Relaxed structures from a DFT study of Al on Ga's site near the interface of pseudomorphic Al0.25Ga0.75N on GaN(0001)

They can include metastable forms and reference structures, such as a clean host or a free molecule. Learned potentials proposed many of the starting structures, and made any amorphous part.

A periodic cell (Al21Ga139N160, charge +2), relaxed in r2SCAN:
320
Lattice="12.7344 0 0 0 11.0283 0 0 0 25.7721" pbc="T T T"
N 0.039 1.817 0.729
N 3.144 1.814 0.683
N 6.362 1.838 0.713
N 9.556 1.837 0.669
N 1.59 4.595 0.712
N 4.772 4.59 0.713
N 7.957 4.592 0.713
N 11.149 4.591 0.713
N 6.367 7.35 0.668
N 0.004 7.358 0.669
N 3.181 7.359 0.713
N 9.552 7.352 0.713
N 4.774 10.107 0.712
N 7.961 10.107 0.712
N 11.141 10.108 0.712
N 1.595 10.153 0.728
Al 1.598 0.921 1.329
Ga 4.762 0.921 1.332
Ga 7.966 0.922 1.333
Ga 11.15 0.923 1.332
Ga 0.006 3.666 1.343
Ga 3.179 3.66 1.332
Ga 6.367 3.675 1.345
Ga 9.554 3.67 1.334
Ga 1.589 6.436 1.334
Ga 4.778 6.435 1.333
Ga 7.956 6.435 1.334
Ga 11.153 6.435 1.333
Ga 0.009 9.193 1.332
Ga 3.179 9.197 1.343
Ga 6.368 9.183 1.333
Ga 9.554 9.189 1.345
N 1.592 0.92 3.239
N 4.772 0.92 3.291
N 7.959 0.921 3.291
N 11.139 0.92 3.291
N 3.181 3.674 3.291
N 6.365 3.676 3.299
N 9.549 3.674 3.292
N 12.733 3.676 3.298
N 1.588 6.435 3.292
N 4.775 6.434 3.291
N 7.956 6.434 3.292
N 11.144 6.434 3.291
N -0.001 9.189 3.291
N 3.182 9.191 3.298
N 6.366 9.188 3.292
N 9.549 9.19 3.299
Ga 0.004 1.833 3.918
Ga 3.173 1.834 3.921
Ga 6.362 1.837 3.928
Ga 9.549 1.838 3.931
Ga 1.589 4.596 3.928
Ga 4.769 4.595 3.928
Ga 7.956 4.595 3.929
Ga 11.14 4.595 3.928
Ga 3.179 7.353 3.928
Ga 6.363 7.352 3.932
Ga 9.548 7.351 3.929
Ga 12.732 7.354 3.931
Ga 1.588 10.119 3.918
Ga 4.773 10.11 3.927
Ga 7.955 10.11 3.928
Ga 11.14 10.11 3.927
N 0.003 1.836 5.876
N 3.181 1.836 5.877
N 6.367 1.838 5.883
N 9.551 1.838 5.885
N 1.592 4.596 5.882
N 4.774 4.595 5.883
N 7.959 4.595 5.884
N 11.142 4.595 5.883
N 0 7.353 5.885
N 3.183 7.352 5.883
N 6.367 7.352 5.885
N 9.551 7.352 5.883
N 1.591 10.113 5.876
N 4.776 10.109 5.882
N 7.959 10.109 5.883
N 11.143 10.11 5.882
Ga 1.593 0.919 6.523
Ga 4.776 0.919 6.521
Ga 7.96 0.919 6.524
Ga 11.147 0.919 6.521
Ga 0.002 3.674 6.521
Ga 3.185 3.674 6.521
Ga 6.369 3.676 6.524
Ga 9.553 3.676 6.524
Ga 1.594 6.433 6.524
Ga 4.776 6.433 6.524
Ga 7.961 6.433 6.524
Ga 11.145 6.433 6.524
Ga 0.003 9.192 6.521
Ga 3.184 9.191 6.521
Ga 6.369 9.191 6.524
Ga 9.553 9.19 6.524
N 1.59 0.92 8.474
N 4.773 0.92 8.473
N 7.957 0.92 8.475
N 11.142 0.92 8.473
N 3.182 3.676 8.473
N 6.365 3.677 8.477
N 9.549 3.677 8.475
N 12.732 3.676 8.475
N 1.59 6.434 8.475
N 4.773 6.434 8.475
N 7.957 6.434 8.476
N 11.141 6.434 8.475
N -0.001 9.192 8.473
N 3.181 9.191 8.475
N 6.365 9.191 8.475
N 9.549 9.191 8.477
Ga 3.18 1.839 9.117
Ga 6.363 1.837 9.119
Ga 9.548 1.838 9.116
Ga 12.731 1.837 9.119
Ga 1.589 4.596 9.118
Ga 4.77 4.596 9.119
Ga 7.956 4.596 9.12
Ga 11.138 4.596 9.119
Ga 3.18 7.352 9.118
Ga 6.363 7.353 9.117
Ga 9.547 7.352 9.12
Ga 12.731 7.353 9.116
Ga 1.587 10.111 9.119
Ga 4.772 10.111 9.118
Ga 7.954 10.11 9.119
Ga 11.141 10.111 9.118
N -0.001 1.836 11.069
N 3.183 1.839 11.064
N 6.366 1.836 11.069
N 9.55 1.839 11.064
N 1.593 4.597 11.069
N 4.772 4.597 11.069
N 7.96 4.597 11.07
N 11.14 4.597 11.069
N -0.001 7.353 11.064
N 3.183 7.35 11.069
N 6.366 7.353 11.065
N 9.55 7.35 11.07
N 1.589 10.111 11.069
N 4.777 10.111 11.069
N 7.956 10.111 11.07
N 11.144 10.111 11.069
Ga 1.594 0.92 11.716
Ga 4.774 0.92 11.716
Ga 7.961 0.92 11.716
Ga 11.142 0.92 11.716
Ga 0.001 3.676 11.705
Ga 3.184 3.675 11.716
Ga 6.368 3.676 11.705
Ga 9.552 3.675 11.716
Ga 1.591 6.434 11.716
Ga 4.777 6.434 11.716
Ga 7.958 6.434 11.717
Ga 11.145 6.435 11.716
Ga 0.001 9.189 11.716
Ga 3.184 9.191 11.705
Ga 6.368 9.189 11.716
Ga 9.552 9.191 11.705
N 6.366 3.677 13.647
N 12.733 3.677 13.647
N 3.182 9.191 13.647
N 9.549 9.191 13.647
N 1.621 0.938 13.67
N 4.743 0.937 13.67
N 7.988 0.938 13.67
N 11.11 0.937 13.67
N 3.182 3.641 13.67
N 9.549 3.641 13.67
N 1.56 6.452 13.67
N 4.805 6.452 13.67
N 7.927 6.452 13.67
N 11.172 6.452 13.67
N 6.366 9.155 13.67
N 12.733 9.155 13.67
Al 3.182 1.839 14.279
Ga 6.365 1.839 14.293
Al 9.549 1.839 14.28
Ga 12.732 1.839 14.293
Ga 1.59 4.596 14.293
Ga 4.773 4.596 14.293
Ga 7.957 4.596 14.293
Ga 11.141 4.596 14.293
Ga 3.181 7.353 14.293
Al 6.365 7.353 14.28
Ga 9.549 7.353 14.293
Al 12.733 7.353 14.279
Ga 1.59 10.11 14.293
Ga 4.773 10.11 14.293
Ga 7.957 10.11 14.293
Ga 11.14 10.11 14.293
N 3.183 1.838 16.171
N 9.55 1.838 16.171
N -0.001 1.874 16.245
N 6.367 1.874 16.245
N 1.56 4.578 16.245
N 4.805 4.578 16.245
N 7.928 4.577 16.245
N 11.173 4.578 16.245
N 0 7.352 16.171
N 3.183 7.388 16.245
N 6.367 7.353 16.171
N 9.55 7.388 16.245
N 1.622 10.092 16.245
N 4.744 10.092 16.245
N 7.989 10.092 16.245
N 11.111 10.092 16.245
Al 0 3.676 16.848
Al 6.367 3.676 16.848
Al 3.183 9.19 16.848
Al 9.551 9.191 16.848
Ga 1.598 0.923 16.852
Ga 4.769 0.923 16.852
Ga 7.965 0.923 16.852
Ga 11.136 0.923 16.852
Ga 3.183 3.669 16.852
Ga 9.551 3.669 16.852
Ga 1.585 6.437 16.853
Ga 4.781 6.437 16.852
Ga 7.953 6.437 16.852
Ga 11.149 6.437 16.852
Ga 0 9.183 16.852
Ga 6.367 9.183 16.852
N -0.001 3.676 18.739
N 6.366 3.676 18.739
N 3.183 9.19 18.739
N 9.55 9.191 18.739
N 1.623 0.938 18.808
N 4.742 0.938 18.808
N 7.991 0.938 18.808
N 11.109 0.938 18.808
N 3.182 3.638 18.808
N 9.55 3.638 18.808
N 1.558 6.452 18.809
N 4.807 6.452 18.808
N 7.925 6.452 18.808
N 11.175 6.452 18.808
N -0.001 9.152 18.808
N 6.366 9.153 18.808
Al 3.182 1.838 19.411
Ga 6.365 1.844 19.412
Al 9.55 1.838 19.411
Ga 12.733 1.845 19.412
Ga 1.585 4.592 19.413
Ga 4.779 4.592 19.412
Ga 7.952 4.592 19.412
Ga 11.147 4.592 19.412
Al -0.001 7.353 19.411
Ga 3.182 7.359 19.412
Al 6.366 7.352 19.41
Ga 9.55 7.359 19.412
Ga 1.596 10.106 19.412
Ga 4.768 10.106 19.413
Ga 7.963 10.106 19.412
Ga 11.136 10.106 19.413
N 3.183 1.838 21.301
N 9.552 1.837 21.303
N 0 7.353 21.302
N 6.367 7.352 21.302
N 0 1.875 21.371
N 6.367 1.875 21.372
N 1.559 4.575 21.373
N 4.807 4.576 21.372
N 7.926 4.576 21.371
N 11.176 4.576 21.372
N 3.184 7.391 21.372
N 9.551 7.39 21.371
N 1.625 10.091 21.37
N 4.742 10.091 21.373
N 7.992 10.09 21.371
N 11.111 10.091 21.373
Ga 1.598 0.922 21.971
Ga 4.768 0.923 21.974
Ga 7.966 0.922 21.971
Ga 11.139 0.923 21.973
Al 0.001 3.674 21.974
Ga 3.184 3.667 21.973
Al 6.367 3.676 21.972
Ga 9.551 3.669 21.971
Ga 1.586 6.436 21.971
Ga 4.781 6.436 21.971
Ga 7.953 6.436 21.971
Ga 11.15 6.436 21.971
Ga 0.002 9.184 21.973
Al 3.183 9.191 21.974
Ga 6.367 9.183 21.971
Al 9.552 9.19 21.972
N 1.625 0.939 23.928
N 4.737 0.94 23.935
N 7.993 0.939 23.932
N 11.11 0.94 23.935
N 3.182 3.633 23.935
N 9.55 3.636 23.931
N -0.001 3.672 23.872
N 6.366 3.676 23.869
N 1.556 6.453 23.931
N 4.808 6.453 23.932
N 7.923 6.453 23.931
N 11.177 6.453 23.932
N 6.366 9.15 23.931
N 0.002 9.152 23.935
N 3.18 9.192 23.872
N 9.55 9.19 23.868
Ga 0.003 1.839 24.537
Al 3.178 1.835 24.546
Ga 6.365 1.841 24.528
Al 9.55 1.838 24.538
Ga 1.587 4.594 24.528
Ga 4.776 4.592 24.528
Ga 7.954 4.593 24.527
Ga 11.145 4.592 24.528
Al 0 7.353 24.538
Ga 3.181 7.357 24.528
Al 6.365 7.351 24.537
Ga 9.549 7.355 24.527
Ga 1.594 10.112 24.537
Ga 4.771 10.107 24.528
Ga 7.961 10.106 24.527
Ga 11.138 10.107 24.528

A periodic cell (Al21Ga139N160, charge -1, net moment 1 μB), relaxed in r2SCAN:
320
Lattice="12.7344 0 0 0 11.0283 0 0 0 25.7721" pbc="T T T"
N 0.039 1.818 0.727
N 3.142 1.815 0.68
N 6.361 1.84 0.711
N 9.555 1.838 0.666
N 1.589 4.596 0.71
N 4.771 4.591 0.711
N 7.957 4.593 0.711
N 11.149 4.591 0.711
N 0.002 7.359 0.665
N 3.18 7.361 0.711
N 6.365 7.351 0.665
N 9.552 7.353 0.711
N 4.773 10.108 0.71
N 7.96 10.108 0.711
N 11.14 10.109 0.71
N 1.593 10.155 0.727
Al 1.596 0.923 1.332
Ga 4.76 0.923 1.336
Ga 7.963 0.922 1.338
Ga 11.146 0.923 1.337
Ga 0.004 3.668 1.349
Ga 3.178 3.662 1.336
Ga 9.551 3.671 1.338
Ga 1.586 6.438 1.338
Ga 4.776 6.437 1.338
Ga 7.953 6.436 1.338
Ga 11.151 6.437 1.338
Ga 0.005 9.194 1.337
Ga 3.177 9.2 1.349
Ga 6.366 9.184 1.338
Ga 9.551 9.19 1.35
Ga 6.365 3.677 1.35
N 1.594 0.921 3.236
N 4.773 0.921 3.29
N 7.96 0.921 3.291
N 11.141 0.921 3.291
N 0 3.676 3.298
N 3.183 3.674 3.29
N 6.367 3.677 3.299
N 9.551 3.675 3.292
N 1.59 6.435 3.291
N 4.776 6.435 3.291
N 7.957 6.434 3.292
N 11.145 6.435 3.291
N 0 9.189 3.291
N 3.183 9.192 3.298
N 6.367 9.188 3.291
N 9.55 9.19 3.299
Ga 0.007 1.833 3.921
Ga 3.176 1.834 3.924
Ga 6.366 1.838 3.931
Ga 9.552 1.838 3.934
Ga 1.592 4.597 3.93
Ga 4.773 4.595 3.931
Ga 7.96 4.596 3.932
Ga 11.142 4.595 3.931
Ga 0 7.354 3.934
Ga 3.183 7.353 3.931
Ga 6.366 7.352 3.935
Ga 9.551 7.351 3.931
Ga 1.591 10.119 3.921
Ga 4.776 10.11 3.93
Ga 7.958 10.11 3.931
Ga 11.143 10.11 3.93
N 0.003 1.837 5.877
N 3.18 1.837 5.879
N 6.366 1.838 5.885
N 9.55 1.839 5.887
N 1.592 4.596 5.884
N 4.774 4.596 5.885
N 7.959 4.596 5.886
N 11.142 4.596 5.885
N 0 7.353 5.887
N 3.183 7.353 5.885
N 6.366 7.353 5.888
N 9.55 7.352 5.886
N 1.591 10.114 5.877
N 4.775 10.11 5.884
N 7.958 10.11 5.886
N 11.142 10.11 5.884
Ga 1.591 0.919 6.524
Ga 4.774 0.92 6.521
Ga 7.958 0.919 6.524
Ga 11.144 0.92 6.521
Ga 0 3.675 6.521
Ga 3.183 3.675 6.521
Ga 6.366 3.677 6.524
Ga 9.55 3.677 6.524
Ga 1.592 6.434 6.524
Ga 4.774 6.434 6.524
Ga 7.959 6.434 6.525
Ga 11.142 6.434 6.524
Ga 0.001 9.193 6.521
Ga 3.182 9.192 6.521
Ga 6.367 9.191 6.524
Ga 9.55 9.191 6.524
N 1.591 0.919 8.478
N 4.775 0.92 8.476
N 7.959 0.919 8.479
N 11.143 0.92 8.476
N 0 3.676 8.479
N 3.184 3.676 8.476
N 6.367 3.677 8.481
N 9.551 3.677 8.479
N 1.592 6.433 8.478
N 4.775 6.434 8.479
N 7.959 6.434 8.479
N 11.143 6.434 8.479
N 0.001 9.192 8.476
N 3.183 9.191 8.479
N 6.367 9.191 8.479
N 9.551 9.191 8.481
Ga 0 1.837 9.116
Ga 3.184 1.839 9.114
Ga 6.367 1.837 9.116
Ga 9.551 1.839 9.114
Ga 1.593 4.596 9.115
Ga 4.774 4.596 9.116
Ga 7.96 4.596 9.117
Ga 11.142 4.596 9.116
Ga 0 7.353 9.114
Ga 3.183 7.352 9.116
Ga 6.367 7.353 9.114
Ga 9.551 7.352 9.117
Ga 1.591 10.111 9.116
Ga 4.776 10.111 9.115
Ga 7.958 10.111 9.117
Ga 11.144 10.111 9.115
N -0.001 1.836 11.074
N 3.183 1.839 11.068
N 6.366 1.836 11.074
N 9.55 1.839 11.068
N 1.594 4.597 11.073
N 4.772 4.597 11.074
N 7.961 4.597 11.074
N 11.14 4.597 11.074
N 0 7.353 11.068
N 3.183 7.351 11.073
N 6.367 7.353 11.069
N 9.55 7.35 11.074
N 1.589 10.111 11.074
N 4.777 10.112 11.073
N 7.956 10.111 11.074
N 11.145 10.111 11.073
Ga 1.593 0.921 11.711
Ga 4.773 0.921 11.711
Ga 7.96 0.921 11.711
Ga 11.14 0.921 11.711
Ga 0 3.677 11.7
Ga 3.183 3.675 11.711
Ga 6.366 3.677 11.7
Ga 9.55 3.675 11.711
Ga 1.59 6.435 11.711
Ga 4.776 6.435 11.711
Ga 7.957 6.435 11.712
Ga 11.144 6.435 11.711
Ga -0.001 9.189 11.711
Ga 3.183 9.191 11.7
Ga 6.366 9.189 11.711
Ga 9.55 9.191 11.7
N 0 3.677 13.65
N 6.367 3.677 13.65
N 3.184 9.191 13.65
N 9.551 9.191 13.65
N 1.623 0.938 13.674
N 4.744 0.938 13.674
N 7.99 0.938 13.674
N 11.111 0.938 13.674
N 3.183 3.641 13.674
N 9.551 3.641 13.674
N 1.561 6.452 13.674
N 4.806 6.452 13.674
N 7.928 6.452 13.674
N 11.174 6.452 13.674
N 0 9.155 13.674
N 6.367 9.155 13.674
Ga 0 1.839 14.288
Al 3.183 1.839 14.276
Ga 6.367 1.839 14.288
Al 9.551 1.839 14.276
Ga 1.591 4.596 14.288
Ga 4.776 4.596 14.288
Ga 7.958 4.595 14.288
Ga 11.143 4.596 14.288
Al 0 7.353 14.276
Ga 3.183 7.353 14.288
Al 6.367 7.353 14.276
Ga 9.551 7.353 14.288
Ga 1.592 10.11 14.288
Ga 4.775 10.11 14.288
Ga 7.959 10.11 14.288
Ga 11.142 10.11 14.288
N 3.183 1.839 16.171
N 9.55 1.839 16.171
N 0 1.875 16.247
N 6.367 1.875 16.247
N 1.56 4.578 16.247
N 4.806 4.578 16.247
N 7.927 4.578 16.247
N 11.173 4.578 16.247
N 0 7.353 16.171
N 3.183 7.389 16.247
N 6.367 7.353 16.171
N 9.551 7.389 16.247
N 1.623 10.092 16.247
N 4.744 10.092 16.247
N 7.99 10.092 16.247
N 11.111 10.092 16.247
Ga 1.598 0.923 16.849
Ga 4.769 0.923 16.849
Ga 7.965 0.923 16.849
Ga 11.136 0.923 16.849
Al 0 3.677 16.845
Ga 3.183 3.67 16.849
Al 6.367 3.677 16.845
Ga 9.55 3.67 16.849
Ga 1.585 6.437 16.849
Ga 4.781 6.437 16.849
Ga 7.953 6.437 16.849
Ga 11.149 6.437 16.849
Ga 0 9.184 16.849
Al 3.183 9.191 16.845
Ga 6.367 9.184 16.849
Al 9.55 9.191 16.845
N 0 3.677 18.737
N 6.367 3.677 18.737
N 3.183 9.191 18.737
N 9.551 9.191 18.737
N 1.625 0.939 18.807
N 4.742 0.939 18.807
N 7.992 0.939 18.807
N 11.109 0.939 18.807
N 3.183 3.638 18.807
N 9.551 3.638 18.807
N 1.558 6.453 18.808
N 4.808 6.453 18.807
N 7.926 6.453 18.807
N 11.176 6.453 18.807
N 0 9.152 18.807
N 6.367 9.153 18.807
Ga 0 1.845 19.41
Al 3.183 1.839 19.41
Ga 6.367 1.845 19.411
Al 9.551 1.838 19.41
Ga 1.586 4.592 19.412
Ga 4.78 4.592 19.411
Ga 7.953 4.592 19.41
Ga 11.148 4.592 19.411
Al 0 7.353 19.41
Ga 3.183 7.36 19.411
Al 6.367 7.353 19.41
Ga 9.551 7.359 19.41
Ga 1.597 10.107 19.41
Ga 4.769 10.107 19.412
Ga 7.965 10.107 19.411
Ga 11.137 10.107 19.412
N 3.183 1.839 21.298
N 9.551 1.838 21.299
N 0 7.354 21.299
N 6.367 7.353 21.298
N 0 1.877 21.368
N 6.366 1.877 21.369
N 1.558 4.576 21.37
N 4.807 4.576 21.369
N 7.925 4.576 21.368
N 11.176 4.577 21.37
N 3.183 7.392 21.369
N 9.551 7.391 21.368
N 1.625 10.091 21.368
N 4.741 10.091 21.37
N 7.992 10.091 21.369
N 11.11 10.091 21.37
Ga 1.598 0.924 21.972
Ga 4.767 0.924 21.976
Ga 7.965 0.924 21.973
Ga 11.137 0.924 21.975
Al 0 3.675 21.976
Ga 3.183 3.667 21.976
Al 6.367 3.677 21.974
Ga 9.55 3.669 21.973
Ga 1.585 6.437 21.973
Ga 4.781 6.438 21.973
Ga 7.952 6.438 21.973
Ga 11.149 6.438 21.973
Ga 0.001 9.184 21.975
Al 3.182 9.192 21.976
Ga 6.367 9.183 21.973
Al 9.551 9.191 21.973
N 1.627 0.94 23.925
N 4.737 0.941 23.933
N 7.994 0.94 23.929
N 11.11 0.941 23.932
N 3.183 3.633 23.932
N 9.55 3.636 23.928
N 0 3.673 23.868
N 6.366 3.677 23.865
N 1.556 6.454 23.928
N 4.809 6.454 23.929
N 7.923 6.454 23.928
N 11.178 6.454 23.929
N 0.002 9.152 23.932
N 3.18 9.193 23.868
N 6.367 9.15 23.928
N 9.551 9.191 23.864
Ga 0.004 1.841 24.542
Ga 6.366 1.843 24.533
Al 9.551 1.839 24.542
Ga 1.587 4.594 24.533
Ga 4.778 4.593 24.533
Ga 7.955 4.593 24.532
Ga 11.147 4.593 24.533
Al 0 7.354 24.541
Ga 3.182 7.358 24.533
Al 6.366 7.352 24.541
Ga 9.551 7.357 24.533
Ga 1.595 10.113 24.542
Ga 4.771 10.107 24.533
Ga 7.962 10.107 24.532
Ga 11.138 10.107 24.533
Al 3.179 1.836 24.55

A periodic cell (Al21Ga139N160), relaxed in r2SCAN:
320
Lattice="12.7344 0 0 0 11.0283 0 0 0 25.7721" pbc="T T T"
N 0.038 1.817 0.729
N 3.143 1.815 0.683
N 6.361 1.839 0.714
N 9.555 1.837 0.669
N 1.589 4.596 0.713
N 4.771 4.59 0.714
N 7.957 4.593 0.713
N 11.148 4.59 0.714
N 0.002 7.358 0.668
N 3.18 7.36 0.714
N 6.365 7.35 0.668
N 9.551 7.352 0.713
N 4.773 10.108 0.713
N 7.96 10.108 0.713
N 11.14 10.108 0.713
N 1.593 10.154 0.729
Al 1.596 0.922 1.333
Ga 4.76 0.922 1.337
Ga 7.963 0.922 1.338
Ga 11.146 0.923 1.337
Ga 0.004 3.667 1.349
Ga 3.177 3.662 1.337
Ga 9.551 3.67 1.339
Ga 1.586 6.437 1.339
Ga 4.776 6.436 1.338
Ga 7.953 6.435 1.338
Ga 11.15 6.436 1.338
Ga 0.005 9.193 1.337
Ga 3.177 9.199 1.349
Ga 6.365 9.184 1.338
Ga 9.551 9.19 1.35
Ga 6.365 3.676 1.35
N 1.593 0.92 3.239
N 4.772 0.92 3.292
N 7.96 0.92 3.293
N 11.14 0.92 3.293
N 0 3.676 3.3
N 3.182 3.674 3.292
N 6.366 3.676 3.301
N 9.55 3.674 3.294
N 1.589 6.435 3.294
N 4.775 6.434 3.293
N 7.956 6.434 3.294
N 11.145 6.434 3.293
N -0.001 9.189 3.293
N 3.182 9.191 3.3
N 6.367 9.188 3.293
N 9.55 9.19 3.301
Ga 0.007 1.833 3.92
Ga 3.176 1.834 3.924
Ga 6.365 1.837 3.93
Ga 9.551 1.838 3.934
Ga 1.592 4.596 3.93
Ga 4.773 4.595 3.93
Ga 7.959 4.595 3.931
Ga 11.142 4.595 3.93
Ga 0 7.354 3.934
Ga 3.182 7.353 3.93
Ga 6.366 7.352 3.934
Ga 9.55 7.351 3.931
Ga 1.59 10.118 3.92
Ga 4.776 10.11 3.929
Ga 7.957 10.11 3.931
Ga 11.142 10.11 3.93
N 0.002 1.836 5.878
N 3.18 1.836 5.88
N 6.366 1.838 5.886
N 9.55 1.838 5.888
N 1.591 4.596 5.885
N 4.774 4.595 5.886
N 7.959 4.595 5.886
N 11.142 4.595 5.886
N 0 7.353 5.888
N 3.183 7.352 5.886
N 6.366 7.352 5.888
N 9.55 7.352 5.886
N 1.591 10.113 5.878
N 4.775 10.109 5.885
N 7.958 10.109 5.886
N 11.142 10.109 5.885
Ga 1.591 0.919 6.523
Ga 4.773 0.919 6.52
Ga 7.958 0.919 6.523
Ga 11.144 0.919 6.52
Ga 0 3.674 6.52
Ga 3.182 3.675 6.52
Ga 6.366 3.676 6.523
Ga 9.55 3.676 6.523
Ga 1.591 6.433 6.523
Ga 4.774 6.433 6.523
Ga 7.959 6.433 6.523
Ga 11.142 6.433 6.523
Ga 0 9.192 6.52
Ga 3.182 9.192 6.52
Ga 6.366 9.191 6.523
Ga 9.55 9.19 6.523
N 1.591 0.919 8.477
N 4.774 0.919 8.475
N 7.958 0.919 8.477
N 11.143 0.919 8.475
N -0.001 3.675 8.478
N 3.183 3.676 8.475
N 6.366 3.676 8.48
N 9.55 3.676 8.478
N 1.591 6.433 8.477
N 4.774 6.433 8.478
N 7.958 6.433 8.478
N 11.142 6.433 8.478
N 0 9.191 8.476
N 3.182 9.191 8.478
N 6.366 9.191 8.478
N 9.55 9.19 8.48
Ga -0.001 1.837 9.115
Ga 3.183 1.838 9.113
Ga 6.366 1.837 9.115
Ga 9.55 1.838 9.112
Ga 1.592 4.595 9.114
Ga 4.773 4.596 9.115
Ga 7.959 4.596 9.116
Ga 11.141 4.596 9.115
Ga -0.001 7.353 9.112
Ga 3.183 7.351 9.115
Ga 6.366 7.352 9.113
Ga 9.55 7.351 9.116
Ga 1.59 10.11 9.115
Ga 4.775 10.11 9.114
Ga 7.957 10.11 9.115
Ga 11.143 10.11 9.114
N -0.001 1.835 11.071
N 3.183 1.838 11.066
N 6.366 1.835 11.071
N 9.55 1.838 11.066
N 1.593 4.596 11.07
N 4.772 4.596 11.071
N 7.961 4.596 11.072
N 11.14 4.596 11.071
N 3.183 7.35 11.071
N 9.55 7.35 11.072
N -0.001 7.353 11.066
N 6.367 7.352 11.066
N 1.589 10.111 11.071
N 4.777 10.111 11.071
N 7.956 10.111 11.072
N 11.144 10.111 11.071
Ga 1.593 0.92 11.71
Ga 4.773 0.92 11.71
Ga 7.96 0.92 11.71
Ga 11.14 0.92 11.71
Ga -0.001 3.676 11.699
Ga 3.183 3.674 11.71
Ga 6.366 3.676 11.699
Ga 9.55 3.674 11.71
Ga 1.589 6.434 11.71
Ga 4.776 6.434 11.71
Ga 7.957 6.434 11.711
Ga 11.143 6.434 11.71
Ga -0.001 9.189 11.71
Ga 3.183 9.19 11.699
Ga 6.366 9.189 11.71
Ga 9.55 9.19 11.699
N -0.001 3.676 13.647
N 6.366 3.676 13.647
N 3.183 9.19 13.647
N 9.55 9.19 13.647
N 1.622 0.937 13.671
N 4.744 0.937 13.671
N 7.989 0.937 13.671
N 11.111 0.937 13.671
N 3.183 3.64 13.67
N 9.55 3.64 13.671
N 1.56 6.451 13.67
N 4.806 6.451 13.671
N 7.927 6.451 13.671
N 11.173 6.451 13.671
N -0.001 9.155 13.671
N 6.366 9.155 13.671
Ga -0.001 1.839 14.287
Al 3.183 1.838 14.275
Ga 6.366 1.838 14.287
Al 9.55 1.838 14.275
Ga 1.591 4.595 14.287
Ga 4.775 4.595 14.287
Ga 7.958 4.595 14.287
Ga 11.142 4.595 14.287
Al -0.001 7.352 14.275
Ga 3.183 7.353 14.287
Al 6.366 7.352 14.275
Ga 9.55 7.353 14.287
Ga 1.591 10.109 14.287
Ga 4.774 10.109 14.287
Ga 7.958 10.109 14.287
Ga 11.141 10.109 14.287
N 3.183 1.838 16.169
N 9.55 1.838 16.169
N -0.001 1.874 16.244
N 6.367 1.874 16.244
N 1.56 4.577 16.244
N 4.806 4.577 16.244
N 7.927 4.577 16.244
N 11.173 4.577 16.244
N 0 7.352 16.169
N 3.183 7.388 16.244
N 6.366 7.352 16.169
N 9.55 7.388 16.244
N 1.622 10.091 16.244
N 4.744 10.091 16.244
N 7.989 10.092 16.244
N 11.111 10.091 16.244
Ga 1.597 0.923 16.849
Ga 4.769 0.923 16.849
Ga 7.964 0.923 16.849
Ga 11.136 0.923 16.849
Al -0.001 3.676 16.845
Ga 3.183 3.669 16.849
Al 6.366 3.676 16.845
Ga 9.55 3.669 16.849
Ga 1.585 6.437 16.849
Ga 4.781 6.437 16.849
Ga 7.952 6.437 16.849
Ga 11.148 6.437 16.849
Ga -0.001 9.183 16.849
Al 3.183 9.19 16.845
Ga 6.366 9.183 16.849
Al 9.55 9.19 16.845
N -0.001 3.676 18.737
N 6.366 3.676 18.737
N 3.183 9.19 18.737
N 9.55 9.191 18.737
N 1.624 0.938 18.806
N 4.742 0.938 18.806
N 7.991 0.939 18.806
N 11.109 0.938 18.806
N 3.183 3.638 18.806
N 9.55 3.638 18.806
N 1.558 6.452 18.807
N 4.807 6.452 18.806
N 7.925 6.452 18.806
N 11.175 6.452 18.806
N -0.001 9.152 18.806
N 6.366 9.152 18.806
Ga -0.001 1.845 19.411
Al 3.183 1.838 19.41
Ga 6.366 1.845 19.412
Al 9.55 1.838 19.411
Ga 1.585 4.591 19.413
Ga 4.78 4.592 19.412
Ga 7.952 4.592 19.411
Ga 11.148 4.592 19.412
Al -0.001 7.353 19.411
Ga 3.183 7.359 19.412
Al 6.366 7.352 19.41
Ga 9.55 7.359 19.411
Ga 1.597 10.106 19.411
Ga 4.769 10.106 19.413
Ga 7.964 10.106 19.411
Ga 11.136 10.106 19.412
N 3.183 1.838 21.299
N 9.551 1.838 21.3
N 0 7.353 21.3
N 6.366 7.352 21.299
N -0.001 1.876 21.369
N 6.366 1.876 21.37
N 1.558 4.575 21.371
N 4.807 4.576 21.37
N 7.925 4.576 21.369
N 11.176 4.576 21.37
N 3.183 7.391 21.37
N 9.55 7.39 21.369
N 1.624 10.091 21.369
N 4.741 10.091 21.371
N 7.991 10.09 21.369
N 11.11 10.091 21.371
Ga 1.598 0.923 21.973
Ga 4.767 0.924 21.977
Ga 7.965 0.923 21.974
Ga 11.137 0.924 21.976
Al -0.001 3.675 21.977
Ga 3.183 3.667 21.977
Al 6.366 3.676 21.975
Ga 9.55 3.669 21.974
Ga 1.585 6.437 21.974
Ga 4.781 6.437 21.974
Ga 7.952 6.437 21.973
Ga 11.149 6.437 21.974
Ga 0.001 9.184 21.976
Al 3.181 9.191 21.977
Ga 6.366 9.183 21.974
Al 9.55 9.19 21.974
N 1.626 0.94 23.927
N 4.737 0.94 23.934
N 7.993 0.94 23.931
N 11.11 0.941 23.934
N 3.182 3.633 23.934
N 9.55 3.636 23.93
N -0.001 3.673 23.871
N 6.366 3.676 23.867
N 1.556 6.453 23.93
N 4.808 6.453 23.931
N 7.923 6.453 23.93
N 11.178 6.453 23.931
N 6.366 9.15 23.93
N 0.002 9.152 23.934
N 3.18 9.192 23.871
N 9.55 9.19 23.867
Ga 0.003 1.84 24.543
Ga 6.366 1.843 24.534
Al 9.551 1.838 24.543
Ga 1.587 4.593 24.534
Ga 4.777 4.592 24.534
Ga 7.954 4.593 24.533
Ga 11.146 4.592 24.534
Al 0 7.354 24.543
Ga 3.182 7.358 24.534
Al 6.366 7.352 24.542
Ga 9.55 7.356 24.533
Ga 1.595 10.112 24.543
Ga 4.771 10.107 24.534
Ga 7.962 10.107 24.533
Ga 11.138 10.107 24.534
Al 3.179 1.836 24.551
